Calculated properties

Crystal  Case  Functional  Remark  Quadrupolar coupling constant CQ of ¹¹⁵In [MHz]  Electric field gradient asymmetry parameter  Site spin magnetisation (Voronoi-cell integration) [electrons]  Atomic s spin population ρs (PAW sphere) [electrons]  Integrated p spin density inside the atomic PAW sphere [electrons]  Nd↑ − Nd↓ in the atom's PAW sphere [electrons]
cubic indium sesquioxide  Be-on-In substitution (BeIn), charge +1, spin 1, on the In site with 6 O at a mean 2.19 Å, about C1 symmetry, nucleus: In with 6 O at 2.12 to 2.27 Å, 2.23 Å from the atom with the most spin  DFT-HSE06  a lower, rearranged state exists  130  0.61  -0.006  -0.003  -0.006  -0.001